compound	system	functional	remark	segregation energy from a substitutional site in bulk W (negative if bound) [eV]
Si at the bcc W Σ3(110) twist grain boundary	solute on the W site 1.3 Å away from the interface plane, boundary area of 0.85 nm² per solute atom	DFT (r2SCAN)	this method missed its lab check	-0.33